gaseous MoO(OEt), name: ethoxooxomolybdenum
functional: PBE0-D3(BJ)//ωB97X-D3(BJ)
remark: not checked against measurements
vertical ionization energy: 7.74 eV
adiabatic ionization energy: 7.60 eV
vertical electron affinity: 0.72 eV
adiabatic electron affinity: 0.79 eV
anion vertical detachment energy: 0.81 eV

bixbyite In2O3 in #206, H–Zn defect pair (H_i–Zn_In), +1 charge state, spin-1/2, at the In site with 6 O neighbors at an average distance of 2.19 Å, near-C1 symmetry
functional: DD-PBE0 on HSE06 geometries
net spin on all the H atoms: 0.00 electrons
net spin on all the In atoms: -0.02 electrons
net spin on all the O atoms: 1.02 electrons
net spin on all the Zn atoms: 0.00 electrons

amorphous InGaZnO4 (cooled at 3 K/ps), Ga atom (bonded to 4 O; 3.99 Å from the defect) at interstitial H (charge +1; as a hydroxyl; nearest metals Zn at 2.4 Å, Zn at 2.5 Å, In at 2.6 Å, Ga at 2.9 Å and In at 3.0 Å)
functional: LAK on r2SCAN geometries
remark: such values missed their lab check; a learned potential made the glass; includes a lasting rearrangement of the glass
quadrupole coupling C_Q of ⁷¹Ga: 14.7 MHz

polar orthorhombic (Pca21) HfO2 with Ca on 3.12% of the cation sites and compensating vacancies on 1.56% of the O sites, (111) film with εxx = εyy = -2% in the film plane, one quasirandom Hf31CaO63 supercell, monodomain, index 1 for the long axis, index 3 for the polarization direction relative to fluorite
functional: r2SCAN+rVV10
remark: not checked against measurements
elastic constant C44: 96 GPa
elastic constant C55: 98 GPa
elastic constant C66: 136 GPa

alpha-Al2O3 in R-3c, C on Al's site next to C on O's site, charge -1, C1 symmetry, atom: the other of the defect's two C, with 1 C and 3 Al as neighbours
functional: DFT (r2SCAN)
single-atom (Einstein) wavenumber (stiffest axis, with all other atoms held): 1213 cm-1
single-atom (Einstein) wavenumber (middle axis, with all other atoms held): 803 cm-1
single-atom (Einstein) wavenumber (softest axis, with all other atoms held): 565 cm-1

TiN(111) with 1 ML NH on the next N sites and adsorbed AlCl3, molecular adsorption, coverage 1.08 nm⁻²
functional: vdW-DF2
remark: not checked against measurements; an idealized termination; a bond of the surface opens
adsorption energy (against half a free Al2Cl6 molecule): -1.25 eV

monoclinic HfO2 in P21/c, C on O's site, on the O site with 3 Hf neighbours at a mean 2.08 Å, net spin 0 μB at charge +2 and 1 μB at charge +1, in a metastable form at charge +2
functional: hybrid DFT (HSE06)
remark: one charge is never the lowest (negative U); the spin is unsure
transition level above valence band (+2/+1): 2.76 eV
transition level below conduction band (+2/+1): 2.96 eV

the aqueous cleavage of the Sn-O bond of Sn(CH3)(OH)2-OSn(OH)2CH3 (a cluster model of a tin-oxo resist) by HCl, 3 further explicit waters, etchant at 1 mol/L, its parts already together, a path on which the metal first binds the new group
functional: ωB97M-V/SMD//B3LYP-D4
remark: this method missed its lab check; includes the metal's uptake of water; the metal may hold too few waters; forms with a further bridge, which can be much lower, were left out
Gibbs energy of the reactant complex relative to the separated reactants (25 °C): -33.7 kJ/mol
Gibbs energy of the first transition state relative to the separated reactants (Sn-Cl forms and H transfer, 25 °C): -1.8 kJ/mol
Gibbs energy of the intermediate relative to the separated reactants (with the bond whole and a new group other than water on the metal, 25 °C): -69.7 kJ/mol
Gibbs energy of the product complex relative to the separated reactants (25 °C): -53.0 kJ/mol

Si(100)-(2×1):Cl with one Cl per dimer atom, full inhibitor layer of aniline (bound by aniline + Cl* → C6H6N* + HCl), 3.4 molecules per nm² in a 1.18 nm² surface cell
functional: r2SCAN+rVV10
remark: this layer may not form
highest occupied level of the slab (relative to vacuum): -5.19 eV
lowest unoccupied level of the slab (relative to vacuum): -3.89 eV

gaseous ZnCl(NEt2), name: chloro(diethylamido)zinc
functional: PBE0-D3(BJ)//ωB97X-D3(BJ)
remark: not checked against measurements
vertical ionization energy: 7.74 eV
adiabatic ionization energy: 7.54 eV
adiabatic electron affinity: 0.45 eV
anion vertical detachment energy: 1.76 eV

amorphous indium gallium oxide with an atomic In:Ga ratio of 3:1, random atom, defect-free
functional: r2SCAN ΔSCF
remark: not checked against measurements; a learned potential made the glass
core-level O 1s binding-energy shift (relative to its element's mean in the defect-free film, mean over the 5 sites where it's bonded to 3 In and 1 Ga): 0.33 eV
core-level O 1s binding-energy shift (relative to its element's mean in the defect-free film, mean over the 6 sites where it's bonded to 4 In): 0.11 eV
core-level O 1s binding-energy shift (relative to its element's mean in the defect-free film, mean over the 6 sites where it's bonded to 1 In and 2 Ga): 0.04 eV

gas-phase reaction BH3 + H2O → BH2(OH) + H2
functional: PBE0-D3(BJ)
remark: not checked against measurements; the barrier from the reactants' complex may be much higher
activation enthalpy at 298 K (one step, from separated reactants): 16.4 kJ/mol
activation entropy at 298 K and 1 bar (one step, from separated reactants): -131 J/(mol K)

aqueous conversion of [Co(C2H6O7P2)(H2O)4] (octahedral, quartet, ligand bound by 2 phosphoryl O, protonated at alcohol O and phosphoryl O ×2) to [Co(C2H6O7P2)(H2O)5] (octahedral, quartet, ligand bound by 1 phosphoryl O, protonated at alcohol O and phosphoryl O ×2), balanced by liquid water; ligand, in any protonation state: 1-hydroxyethane-1,1-diphosphonate
functional: LC-ωPBE-D3(BJ)/SMD//B3LYP-D4 with no outer waters
remark: not checked against measurements
standard Gibbs energy change at 25 °C: 10.1 kJ/mol

ligand-exchange intermediate for MoO2I2(g) + BH3(g) → MoH(O)2I(g) + BH2I(g), singlet state, old and new bonds both present
functional: ωB97X-D3(BJ)
B-I distance (bond that the reaction forms): 2.29 Å
B-I Mayer bond order (bond that the reaction forms): 0.77

cleavage of the HfF(OH)–F bond in gas-phase HfF2(OH)
functional: PBE0-D3(BJ)//ωB97X-D3(BJ)
remark: not checked against measurements
bond dissociation energy at 0 K: 6.67 eV

reaction Ru(chd)(CO)2* → Ru(chd)(CO)* + CO* on Ru(10-11), chd: 1,3-cyclohexadiene
functional: harmonic transition-state theory on r2SCAN+rVV10//rev-vdW-DF2
remark: the same calculation in rev-vdW-DF2 missed its lab check on barriers; no saddle was found on the path
log10 of the forward rate constant in s⁻¹ (200 °C): 11.4
log10 of the forward rate constant in s⁻¹ (300 °C): 12.0
log10 of the forward rate constant in s⁻¹ (400 °C): 12.4
log10 of the backward rate constant in s⁻¹ (300 °C, per site at unit coverages): 4.7